DFT results

tetragonal HfPtCo₂Ni₂ [P4̄m2], superlattice period 4 + 4 / SevenNet-0 (machine-learned potential) / mean atomic volume: 13 Å^3/atom
tetragonal TaTiW₂ [P4/mmm], superlattice period 1 + 1 / DFT-LDA / mean atomic volume: 16 Å^3/atom
hexagonal Pd₂Te [P6₃/mmc] / r²SCAN+rVV10 / mean atomic volume: 19 Å^3/atom
trigonal U₂CuAuSn₂ [P3̄m1], superlattice period 2 + 2 / rVV10 / average DOS within approximately ±0.4 eV of the Fermi level: 1.309 states/eV per atom / spin polarization near the Fermi level: 38.79 % / maximum spin magnetic moment on a single atom: 2.311 μ_B